DFT results

| Crystal | Symmetry | Case | Method | Calculated Eg [eV] |
|---|---|---|---|---|
| hexagonal ordered InSe0.5S0.5 | P-6m2 | at 0.5 GPa | PBE0@PBE | 1.75 |